Computed values

r2SCAN+rVV10 predicts that Bi2Sr in Cmcm has a volume of 33.3 A^3/atom.